Simulation summary

At the TASK level, interstitial hydrogen near the interface of SiO2 with Si0.75Ge0.25(001) pseudomorphically strained to Si (2.0 Å from interface 2 in a-SiO2, bonded to 1 O for q = +1 and to 1 H for q = -1) (remark: one site in one model; a metastable level in HSE06; the defect moves or rebonds away from this site; the same calculation in HSE06 missed its lab check) shows an E_t − E_v (+1/0), Si0.75Ge0.25 of 0.03 eV.
At the DFT-HSE06 level, an O vacancy with added 2 F near the interface of HfO2/SiO2 on Si0.75Ge0.25(001) strained to Si (0.1 Å into the amorphous SiO2 from interface 1, the upper (001) face of Si0.75Ge0.25 against SiO2) (remark: one site in one model; a metastable level; this method missed its lab check) shows an E_t − E_v (+2/+1), Si0.75Ge0.25 of 0.09 eV.